DFT results

Formula & Space group & Case & Functional & Result \\
\hline
Ta2CoCu & P4/mmm & - & PET-OMat-S (machine-learned potential) & formation energy per atom 0.00 eV per atom \\
Ge$_3$SiO$_8$ & Cmmm, No. 65 & under biaxial strain of +3% in the (001) plane, other dimensions fixed & PBEsol & computed E$_g$ (direct) 1.671 eV \\
Zr$_2$AlAgO$_6$ & Pmm2, No. 25 & at a pressure of 5 GPa & PBEsol & computed E$_g$ 1.55 eV \\
ScB$_2$N$_3$ & Cmcm, No. 63 & at a pressure of 4 GPa & rev-vdW-DF2 & unit-cell parameter a 2.692 Å; lattice parameter b 15.74 Å; c lattice constant 5.144 Å; calculated density 3.309 g cm⁻³; nearest-neighbor distance averaged over all atoms 1.537 Å; ⟨d$_{NN}$⟩ (Sc site, 3-fold coordination) 2.017 Å \\